BaCuSi [P63/mmc] by r²SCAN+rVV10 => bulk modulus 56 GPa
Ga3Sr3Ge2SbO14 [#150] by r2SCAN => density 5.11 g/cm³, energy above competing phases -38 meV/atom, cohesive energy 5.13 eV/atom
Sn2Ir3Y [#183] by r2SCAN => bulk modulus 149 GPa
In2Al3As5 [Pmn21] by r²SCAN+rVV10 => energy of formation -0.49 eV/atom
Zn3MgLi4N4 [#215], vacancy on the nitrogen sublattice by a hydrogen-like model (on r²SCAN's band mass) (remark: a hydrogen-like estimate) => defect's donor level by HSE06, below the conduction-band bottom 0.02 eV
LaTh [P4/mmm], (100) surface by r2SCAN => surface energy 0.98 J/m2
Pb2RbI5 [#140] by HSE06 => theoretical band gap 2.65 eV
InMgAsTe [#160] by r2SCAN => volume 30.9 Å³/atom
BaNa2O2 [#164] by r2SCAN => volume 16.8 Å³/atom
YTl2Cs6Te4F23(100) slab [#12] by band alignment in G0W0 (on r²SCAN's bands) => ionisation energy by G0W0 at the most stable face 7.13 eV, electron affinity by G0W0 1.74 eV
Au8Cu2Pd5Zr5(010) slab [#13] by r2SCAN (remark: on (010), next to Au and Zr) => barrier to splitting adsorbed H2 in r2SCAN 0.36 eV, barrier to splitting gaseous H2 in r2SCAN 0 eV, energy of H2's fragments side by side in r2SCAN -0.15 eV, transition-state energy for splitting H2 in r2SCAN 0.00 eV
perovskite lanthanum rhodate, nitrogen replacing oxygen by the study of a defect (r²SCAN, against HSE06's band edges) => defect's formation energy in mid-gap, under the growth that favours it 2.64 eV
Si39BC39Sb [#1] by r2SCAN => volume 10.5 Å³/atom
Cd14TiSe16 [P-42m] by r²SCAN+rVV10 => volume 28.4 Å³/atom
PdNiV2Ti4 [#47] by r2SCAN => energy of formation -0.22 eV/atom
silicon dioxide [#166], gap: G0W0 by the Bethe-Salpeter equation (on r²SCAN's bands, from G0W0's gap) => theoretical photon energy of the first bright exciton (counted from G0W0's gap) 8.75 eV
Ag23InBAs7S32 [Cm] by HSE06 => density 4.75 g/cm³, energy above competing phases 22 meV/atom
Ta11ZrHfBi3O36 [#1] by r²SCANh => net moment 0.00 μB/atom
HgCuSiPS2 [#12] by HSE06 => energy of formation -0.30 eV/atom
Al2Fe3B2 [#65] by r2SCAN => volume 10.0 Å³/atom
Sn3Cu2Ni [#193] by r2SCAN => energy of formation -0.07 eV/atom
In3Tl2LiF12 [#166] by r2SCAN => energy of formation -2.62 eV/atom
Sn2Ni3Mn [#164] by r2SCAN => density 9.05 g/cm³, energy above competing phases 74 meV/atom, cohesive energy 4.12 eV/atom, states at Fermi level 0.39 per eV per atom
Pr2SiO4Te [#57] by G₀W₀@r²SCAN, before the exciton (remark: 4f levels left out) => theoretical band gap by G0W0, before the exciton 3.69 eV
InCd2Mg6Se9 [#1] by HSEsol => net moment 0.00 μB/atom
Ru3Si [#62] by r2SCAN => density 10.25 g/cm³, energy above competing phases 169 meV/atom, cohesive energy 6.05 eV/atom, states at Fermi level 0.94 per eV per atom
dichromium phosphide(010) slab [#11] by r2SCAN => work function 4.55 eV
TaCu2CsTe2S2 [#40] by r²SCAN+rVV10, with faces that a learned potential relaxed and DFT didn't => formation energy of a 5 nm particle, from slabs that a learned potential relaxed and DFT didn't -0.703 eV per atom
Sn3Co2 [#15] by r2SCAN => mean energy of a set of vacancies 1.33 eV
PtTa2C(10-10) slab [#194] by r2SCAN => work function 4.24 eV
RhLiSiO4(010) slab [#62] by r2SCAN => surface energy 1.29 J/m2
ordered BeTe0.5Se0.5(103) slab [#122] by r²SCAN+rVV10 => surface energy 0.80 J/m2